First-principles data

DFT (r2SCAN) predicts that InAl2GaAsBi3 (Pm) (P = 3 GPa) has a volume of 29.4 Å³/atom.